## Hf(HCl)(NH2)CpCl adsorbed on Hf/N-terminated HfN(100)
rev-vdW-DF2 results
remark: some starts fell apart, so it may be short-lived
minimum adsorbate–surface Hf–N distance: 2.09 Å
nearest-neighbor distance from adsorbate Hf to surface Hf: 3.02 Å
minimum adsorbate–surface C–Hf distance: 2.39 Å
minimum adsorbate–surface Cl–Hf distance: 2.72 Å
minimum adsorbate–surface N–Hf distance: 2.28 Å
longest Hf-C bond length in the adsorbate: 2.30 Å